{"compound": "ordered Al0.5Ga0.5Sb0.25As0.75", "space_group": "Pmm2", "system": "+1.5% biaxial strain in (001), no Poisson relaxation", "method": "HSE06", "mean distance to the nearest neighbour [Å]": 2.520, "shortest distance from Sb to its first shell of neighbours [Å]": 2.629, "longest distance from Sb to its first shell of neighbours [Å]": 2.639}